Formula	Space group	System	Method	Result
monoclinic Tl6Cd2BiSb	Pm	-	DFT (PBEsol)	D_calc 10.73 g cm⁻³; average nearest-neighbor distance ⟨dNN⟩ 3.270 angstrom; lattice parameter a 4.959 angstrom; b-axis lattice constant 4.882 angstrom; c 11.65 angstrom; β (conventional cell) 102.1 deg
tetragonal zinc tin antimonide (ZnSnSb2)	I-42d	Al_{Sn}, 1 in 10	DFT (PBEsol)	calculated HOMO-LUMO gap 0.000 eV
MgCd2Se3	P-3m1	-	HSE06 hybrid DFT	calculated minimum vertical band gap 1.683 eV
orthorhombic InAlAsSb	Pmn2_1	(100)-oriented surface, 6.5 Å film	r2SCAN meta-GGA	surface energy γ 0.57 J m⁻²